Co2HfRuSb4SrTaV [R3m, no. 160] (temperature: 300) was studied in r2SCAN, where its lattice thermal conductivity along c at 300 K by the Boltzmann equation in r2SCAN equals 3.54 W/(m K). Within r2SCAN, GeMg2S4 [Pnma, no. 62] is found to have an electronic permittivity by r2SCAN of 4.95. Within HSE06, CsTlCu2O2 [Pmmn] (temperature: 300) is found to have a lattice thermal conductivity along c at 300 K by the Boltzmann equation in HSE06 of 0.30 W/(m K). Within r²SCAN+U, O12V2Y5 [P-1, no. 2] is found to have a volume of 12.7 Å³/atom. CrO6Rh3 [Pc, no. 7] was studied in r2SCAN, where its shear modulus equals 111 GPa and its Young's modulus equals 289 GPa. GeHfIr2Li2SiTi [P-4m2, no. 115] (temperature: 300) was studied in Boltzmann equation in PET-OMat, on a structure that the potential relaxed and DFT didn't, where its share of the lattice thermal conductivity that is tunnelling between modes at 300 K by the Boltzmann equation in a learned potential equals 0.79 %, its share of the heat-carrying phonons' scattering that is by four-phonon collisions at 300 K by the Boltzmann equation in a learned potential equals 4.2 %, its free path beyond which half of the heat is carried at 300 K by the Boltzmann equation in a learned potential equals 54.2 nm, its lattice thermal conductivity along a at 300 K by the Boltzmann equation in a learned potential equals 11.81 W/(m K), its lattice thermal conductivity along b at 300 K by the Boltzmann equation in a learned potential equals 11.81 W/(m K) and its lattice thermal conductivity along c at 300 K by the Boltzmann equation in a learned potential equals 11.39 W/(m K). Experimentally, BP (F-43m) has a band gap of 2.1 eV. BP [R3m, no. 160] (start: r²SCAN) was studied in GW (G0W0 from r²SCAN), where its computed band gap equals 2.16 eV. Li2NiO4Pb [P4122, no. 91] was studied in r²SCAN+U, where its bulk modulus equals 108 GPa. Within r²SCAN+DMFT at 600 K with no U on the anions and a fixed double counting, CoFeP2 [P21/m, no. 11] is found to have a daylight transmittance of a metal's 10 nm film by DMFT of 28 %, a paramagnet's gap in DMFT's optics of 0.0 eV, a weight of the conductivity under 0.5 eV by DMFT, as a share of the bands' of 92 %, an absorption coefficient at 5000 nm by DMFT of 25.0 per μm, a reflectance at 5000 nm by DMFT of 87 % and a solar absorptance of a flat surface by DMFT of 52 %. Within G0W0 with the Bethe-Salpeter equation (from r²SCAN), CaNaO6TaTi [Pc, no. 7] is found to have a computed optical gap by G0W0 and the Bethe-Salpeter equation of 3.94 eV, an energy of the lowest direct exciton by G0W0 and the Bethe-Salpeter equation of 3.97 eV and a computed binding energy of the exciton that the optical gap counts of 0.53 eV. Tc2Y [C2/c, no. 15] was studied in r2SCAN, where its bulk modulus equals 157 GPa. S2Te3Y2 [Cmcm, no. 63] was studied in r2SCAN, where its volume equals 26.5 Å³/atom. AgGeO5Sb [Pna21, no. 33] was studied in r²SCAN+rVV10, where its bulk modulus equals 70 GPa. Ac2BeO4 [P21/c, no. 14] was studied in r2SCAN, where its net moment equals 0.00 μB/atom. H2Zn [P42/mnm, no. 136] (temperature: 300, bands: hse06, carriers: electrons, doping: 19) was studied in strained cells' stresses (r²SCAN), where its longitudinal modulus, as AMSET was given it equals 130 GPa. AuS [P21/c, no. 14] was studied in r²SCAN+rVV10, where its energy of formation equals -0.06 eV/atom. BRh6Ti2 [Fm-3m, no. 225] was studied in r2SCAN, where its bulk modulus equals 251 GPa. Within r²SCAN with the coupling to phonons, triclinic Bi2Rh is found to have a Sommerfeld coefficient γ in r2SCAN of 1.24 mJ/(mol K²). O4Ra2Si [P-3m1, no. 164] was studied in r2SCAN, where its energy of formation equals -3.07 eV/atom. AlBr3Cl6Hg4Tl2 [P1, no. 1] was studied in HSEsol, where its static permittivity equals 12.6. Nd6YGa [P4/mmm] was studied in r2SCAN, where its energy of formation equals -0.15 eV/atom. C5GeMo3Zr3 [R3m, no. 160] was studied in PBEsol, where its energy of formation equals -0.56 eV/atom. Within r²SCAN+rVV10, the (103) surface plane of Ba4Bi2Te [I-42d, no. 122] (remark: may be polar) is found to have a surface energy of 0.65 J/m2. MgTe2Zn [P-4m2, no. 115] (temperature: 300) was studied in Boltzmann equation in PET-MAD, on a structure that the potential relaxed and DFT didn't, where its share of the lattice thermal conductivity that is tunnelling between modes at 300 K by the Boltzmann equation in a learned potential equals 0.27 %, its share of the heat-carrying phonons' scattering that is by four-phonon collisions at 300 K by the Boltzmann equation in a learned potential equals 20.5 %, its free path beyond which half of the heat is carried at 300 K by the Boltzmann equation in a learned potential equals 295.2 nm, its lattice thermal conductivity along a at 300 K by the Boltzmann equation in a learned potential equals 15.68 W/(m K), its lattice thermal conductivity along b at 300 K by the Boltzmann equation in a learned potential equals 15.68 W/(m K) and its lattice thermal conductivity along c at 300 K by the Boltzmann equation in a learned potential equals 12.84 W/(m K). Within r2SCAN, Al6Be6C3S4Se5 [P1, no. 1] is found to have a shear modulus of 63 GPa and a Young's modulus of 156 GPa. O5TlV2 [P21/c, no. 14] (temperature: 300) was studied in Boltzmann equation in r²SCAN+U, where its mean width of the phonons, as a share of their frequency, in r2SCAN+U at 300 K equals 8.5 %. Within r²SCAN+rVV10, CsCl-type CaHg [Pm-3m, no. 221] is found to have a volume of 25.9 Å³/atom. 3R-MoS2 [R3m, no. 160] was studied in HSE06, where its computed band gap equals 1.43 eV. Within r2SCAN, CrNb2O6 [P42/mnm, no. 136] is found to have a net moment of 0.00 μB/atom. Within r2SCAN, Ge2NbTa3V6 [P3m1, no. 156] is found to have a phonon-limited resistivity at 300 K of 108.8 μΩ cm. Ba4Mo6O19 [I23] was studied in r2SCAN, where its volume equals 14.7 Å³/atom. Within r2SCAN, Fe3Rh2 [R-3m] is found to have a bulk modulus of 201 GPa.